First-principles data

Q: What does r2SCAN+U give for Ba3 Co1 O9 Sb2 (P-3m1)?
A: The ∂Eg/∂p is 17.8 meV/GPa, the calculated volumetric deformation potential of the energy gap is -2.48 eV, the calculated hydrostatic deformation potential of the lowest direct gap (dE/d ln V) is -2.47 eV, the volume dependence of the magnetic moment, ∂ln m/∂ln V is 0.02 and the bulk modulus is 140 GPa.

Q: What does r2SCAN meta-GGA give for Ca2LaGeN (P4/mmm)?
A: The N-site Vzz is -2.02 ×10²¹ V/m², the N quadrupolar asymmetry parameter ηQ is 0.00, the N quadrupolar coupling magnitude is 1.00 MHz and the highest zero-field quadrupole resonance frequency of the N nuclei is 0.750 MHz.

Task: estimate the r2SCAN+rVV10 result for P6 Se18 Zn4 (C2/m).
Answer: mdh* 2.1 m0, 300 K effective density of valence-band states NV 7.6e+19 per cm³ and energy spacing of the two uppermost valence bands 0.11 eV

Q: What does r2SCAN+rVV10 give for Na₃Sc₃PaSe₈ (sodium scandium protactinium selenide) (R-3m)?
A: The largest sphere-integrated spin magnetic moment is 0.93 Bohr magnetons.

Q: What does r2SCAN meta-GGA give for LaPt₂SnP (lanthanum platinum tin phosphide) (P4/nmm)?
A: The ρ_calc is 11 g/cc.

Task: estimate the r2SCAN meta-GGA result for La3BeInS7 (P63).
Answer: n-type DOS effective mass 6.4 m0, effective density of states for electrons at T = 300 K 4e+20 per cm³, ΔE to next CB 0.62 eV, mh* 1.7 m0, mdh* 2.3 m0 and 300 K effective density of valence-band states NV 9e+19 per cm³

Task: estimate the r2SCAN meta-GGA result for the Er-Co-Ga compound Er₂Co₃Ga₉ (Cmcm).
Answer: enthalpy of formation -0.46 eV per atom

Q: What does r2SCAN meta-GGA give for the Ni-Ru-Rh compound Ni₂Ru₂Rh (C2/m)?
A: The ε1 at 633 nm is -32 and the imaginary dielectric function ε2(633 nm) is 44.

Task: estimate the r2SCAN+U result for Mn1 Ni2 O6 Sb1 (P1).
Answer: n-type DOS effective mass 5.0 m0, effective density of states for electrons at T = 300 K 2.8e+20 per cm³, energy offset of the next same-spin conduction band 2.44 eV, ΔE from CBM to opposite-spin CBM 1.54 eV, mh* 3.7 m0 and mdh* 2.5 m0

Q: What does r2SCAN meta-GGA give for CuCr4SnSe8 (F-43m) (remark: metallic, and in good metals electrons carry most of the heat)?
A: The Pugh ratio (K/G) is 2.73, the speed of longitudinal sound waves is 4.31 km/s, the vt is 2.14 km/s, the vm is 2.40 km/s, the Debye temperature is 256 K and the minimal lattice thermal conductivity (k_min) is 0.61 W/m·K.

Q: What does r2SCAN meta-GGA give for Ge2 La5 Sb1 (I4/mcm)?
A: The La 5d projected DOS at the Fermi level (states/eV per La atom) is 0.96, the La 4f projected DOS at the Fermi level (states/eV per La atom) is 0.087, the Ge 4s projected DOS at the Fermi level (states/eV per Ge atom) is 0.014, the Ge 4p projected DOS at the Fermi level (states/eV per Ge atom) is 0.21, the Sb 5s projected DOS at the Fermi level (states/eV per Sb atom) is 0.008 and the Sb 5p projected DOS at the Fermi level (states/eV per Sb atom) is 0.072.

Task: estimate the r2SCAN+rVV10 result for Ga1 P3 Te4 Y8 (R-3m).
Answer: ε1 at 633 nm 4.8 and imaginary dielectric function ε2(633 nm) 5.2

Task: estimate the r2SCAN meta-GGA result for the Sr-Pd-Ga compound SrPdGa (Pnma).
Answer: Sr-site Vzz 1.94 ×10²¹ V/m², Sr quadrupolar asymmetry parameter ηQ 0.17, Sr quadrupolar coupling magnitude 14.3 MHz, highest zero-field quadrupole resonance frequency of the Sr nuclei 2.37 MHz, Pd-site Vzz 4.97 ×10²¹ V/m² and Pd quadrupolar asymmetry parameter ηQ 0.19

Q: What does r2SCAN meta-GGA give for Bi3GaSb2O11 (Pc)?
A: The enthalpy of formation is -1.57 eV per atom.

Q: What does r2SCAN meta-GGA give for Y₃MgAlS₇ (yttrium magnesium aluminum sulfide) (P6₃)?
A: The n(Y 4d) per atom summed over filled states is 1.7, the n(Al 3p) per atom summed over filled states is 1.6, the n(S 3p) per atom summed over filled states is 4.9 and the mean energy of the filled sulfur 3p states measured from the valence band edge is -2.10 eV.

Q: What does r2SCAN meta-GGA give for the Gd-Fe-Co compound Gd₂FeCo₂ (Immm)?
A: The D(EF) is 0.71 per eV per atom.